First-principles data

Fe4TaW [#216] was studied in r2SCAN, where its absorption of a small sphere in water (400 to 700 nm) equals 11 μm²/μm³ and its absorption of a small sphere in water (700 to 1350 nm) equals 4.0 μm²/μm³.